Ta2CoSi2 (C2/m), (100) surface, 16.8 Å film / DFT (PBEsol) / WF: 4.41 eV
In7NP3As3 (Imm2), titanium substitutional on indium (TiIn) (site 7 of 7), 1 out of 14 / r2SCAN+D3(BJ) (remark: doubtful: the moment doesn't fit the electron count, so bands are partly filled on this k-mesh) / theoretical energy of the lowest unoccupied state relative to the highest occupied state: 0.000 eV
Ti3IrO (Cmcm), (110) surface plane, 11.4 Å thick film / SevenNet-0 (machine-learned potential) (remark: doubtful: the cells may differ in a second way, such as a distortion that only some of them made, so their differences needn't come from the stated change) / surface energy σ: 1.53 J/m²
CaFe4Al8 (C2/m), neutral boron interstitial defect (B(i)), 26-atom supercell, referenced to the pure elements / optB88-vdW (remark: doubtful: it includes the strain energy of another functional's geometry) / formation energy E_f: 1.53 eV